{"formula": "NiAs-type niobium(II) sulfide", "case": "started as NiAs type", "xc": "GAM", "resistivity times mean free path, ρλ (in the basal plane) [10⁻¹⁶ Ω m²]": 6.908, "resistivity times mean free path, ρλ (along c) [10⁻¹⁶ Ω m²]": 7.287}
{"formula": "lanthanum silver tin germanide LaAg2SnGe", "sg": "I4mm", "xc": "DFT-PBEsol", "resistivity times mean free path, ρλ (in the basal plane) [10⁻¹⁶ Ω m²]": 23.37, "resistivity times mean free path, ρλ (along c) [10⁻¹⁶ Ω m²]": 24.46, "Poisson's ratio (Hill average)": 0.293, "longitudinal speed of sound in a polycrystal [km/s]": 4.106, "transverse speed of sound in a polycrystal [km/s]": 2.220, "elastic Debye temperature [K]": 263.3}
{"formula": "Pd-Pt compound Pd3Pt", "sg": "I4/mmm", "case": "on the lattice of Rh3Pt", "xc": "DFT-r2SCAN", "resistivity times mean free path, ρλ (in the basal plane) [10⁻¹⁶ Ω m²]": 4.273, "resistivity times mean free path, ρλ (along c) [10⁻¹⁶ Ω m²]": 4.690}
{"formula": "Ca2RuRhGe2", "sg": "P-4m2", "xc": "DFT-PBEsol", "resistivity times mean free path, ρλ (in the basal plane) [10⁻¹⁶ Ω m²]": 19.30, "resistivity times mean free path, ρλ (along c) [10⁻¹⁶ Ω m²]": 26.72, "Poisson's ratio (Hill average)": 0.246, "longitudinal speed of sound in a polycrystal [km/s]": 4.806, "transverse speed of sound in a polycrystal [km/s]": 2.788, "elastic Debye temperature [K]": 339.6}
{"formula": "lanthanum yttrium sulfide LaYS2", "sg": "R3m", "xc": "DFT-r2SCAN", "resistivity times mean free path, ρλ (in the basal plane) [10⁻¹⁶ Ω m²]": 38.24, "resistivity times mean free path, ρλ (along c) [10⁻¹⁶ Ω m²]": 64.72}
{"formula": "B2 RuAl", "sg": "Pm-3m", "case": "-1.5% uniaxial strain along [111]", "xc": "r²SCAN-L", "resistivity times mean free path, ρλ (in the basal plane) [10⁻¹⁶ Ω m²]": 5.636, "resistivity times mean free path, ρλ (along c) [10⁻¹⁶ Ω m²]": 5.499, "energy relative to the unstrained cell [meV/atom]": 3.258, "uniaxial stress, positive in tension [GPa]": -5.191}
{"formula": "LuAg2", "sg": "I4/mmm", "xc": "optPBE-vdW", "resistivity times mean free path, ρλ (in the basal plane) [10⁻¹⁶ Ω m²]": 15.14, "resistivity times mean free path, ρλ (along c) [10⁻¹⁶ Ω m²]": 16.91}
{"formula": "Hf-Cu-Ag compound HfCuAg", "sg": "I4mm", "case": "on the lattice of HfAuAg", "xc": "DFT-r2SCAN", "resistivity times mean free path, ρλ (in the basal plane) [10⁻¹⁶ Ω m²]": 19.17, "resistivity times mean free path, ρλ (along c) [10⁻¹⁶ Ω m²]": 41.85}
{"formula": "W-Pt-Ni compound WPt2Ni", "sg": "I4/mmm", "xc": "DFT-r2SCAN", "resistivity times mean free path, ρλ (in the basal plane) [10⁻¹⁶ Ω m²]": 9.766, "resistivity times mean free path, ρλ (along c) [10⁻¹⁶ Ω m²]": 18.69}
{"formula": "Zr-Ni-Cu compound ZrNi2Cu3", "sg": "P6/mmm", "case": "on the lattice of ZrNi2Zn3", "xc": "DFT-r2SCAN", "resistivity times mean free path, ρλ (in the basal plane) [10⁻¹⁶ Ω m²]": 19.23, "resistivity times mean free path, ρλ (along c) [10⁻¹⁶ Ω m²]": 9.054}
{"formula": "MoPt2Ag", "sg": "P4/mmm", "xc": "DFT-r2SCAN", "resistivity times mean free path, ρλ (in the basal plane) [10⁻¹⁶ Ω m²]": 8.974, "resistivity times mean free path, ρλ (along c) [10⁻¹⁶ Ω m²]": 10.01}
{"formula": "Y-Zr-Ni compound YZr2Ni", "sg": "P4mm", "xc": "DFT-r2SCAN", "resistivity times mean free path, ρλ (in the basal plane) [10⁻¹⁶ Ω m²]": 13.29, "resistivity times mean free path, ρλ (along c) [10⁻¹⁶ Ω m²]": 26.31}
{"formula": "ZrPd3", "sg": "I4/mmm", "case": "on the lattice of TaPd3", "xc": "DFT-PBEsol", "resistivity times mean free path, ρλ (in the basal plane) [10⁻¹⁶ Ω m²]": 14.49, "resistivity times mean free path, ρλ (along c) [10⁻¹⁶ Ω m²]": 16.84}
{"formula": "hcp elemental cadmium", "case": "at 1.5 GPa", "xc": "SOGGA", "resistivity times mean free path, ρλ (in the basal plane) [10⁻¹⁶ Ω m²]": 12.60, "resistivity times mean free path, ρλ (along c) [10⁻¹⁶ Ω m²]": 10.14}
{"formula": "Mg-Au-Zn compound MgAuZn2", "sg": "P4/mmm", "xc": "vdW-DF2", "resistivity times mean free path, ρλ (in the basal plane) [10⁻¹⁶ Ω m²]": 7.587, "resistivity times mean free path, ρλ (along c) [10⁻¹⁶ Ω m²]": 8.195}
{"formula": "Ba-Ag-Al compound BaAg2Al3", "sg": "P6/mmm", "xc": "DFT-PBEsol", "resistivity times mean free path, ρλ (in the basal plane) [10⁻¹⁶ Ω m²]": 15.72, "resistivity times mean free path, ρλ (along c) [10⁻¹⁶ Ω m²]": 15.43, "Poisson's ratio (Hill average)": 0.264, "longitudinal speed of sound in a polycrystal [km/s]": 4.646, "transverse speed of sound in a polycrystal [km/s]": 2.631, "elastic Debye temperature [K]": 316.2}